| formula | system | method | remark | result |
|---|---|---|---|---|
| In-vacancy defect near the interface between Al₂O₃ and In₀.₅Ga₀.₅As(110) | 7.0 Å into the In0.5Ga0.5As from interface 2, the lower (110) face of In0.5Ga0.5As against Al2O3, at a site bonded to 4 As | TASK | one site in one model; the defect moves or rebonds away from this site; the same calculation in HSE06 missed its lab check | defect effective U parameter centered on charge state +2 -0.59 eV; defect effective U parameter centered on charge state +1 0.93 eV; defect effective U parameter centered on charge state 0 -0.30 eV |
| polar o-Hf₀.₅Zr₀.₅O₂ with 12.5% of the cations replaced by Ce | (111) film at -2% biaxial strain, one quasi-random Hf14Zr14Ce4O64 cell, uniform polarization reversal through the tetragonal structure | DFT-LDA | not checked against measurements | polarization switching barrier 33.7 meV per formula unit; E_reversed − E_initial (dopants fixed in place) 13.4 meV per formula unit; Psp (half the switching charge along c) 53.0 μC/cm2 |